Computed values

Calculations on MoPd$_3$Rh$_5$ in Imm2 with r2SCAN-L (remark: doubtful: it includes the strain energy of another functional's geometry) yield an energy of mixing from MoPd8 and MoRh8 in the I4/mmm structure of 48.73 meV/atom.